First-principles data

As substituting for Zn (As(Zn)) in zinc telluride was studied in HSE06 (remark: a charge may not be stable; a further charge may be stable), where its minimum stable charge q_min equals -3 e.